DFT results

At the hybrid DFT (HSE06) level, CaPbSe2 (I41/amd) shows an assured N_v*K* for electrons (HSE06) of 12.0, an assured electron density-of-states effective mass (HSE06) of 1.21 m₀, a minimum direct CB1–CB2 splitting near the CBM (HSE06, up to 5 eV) of 0.00 eV and an average effective mass of the heavier carrier (HSE06) of 0.23 m₀.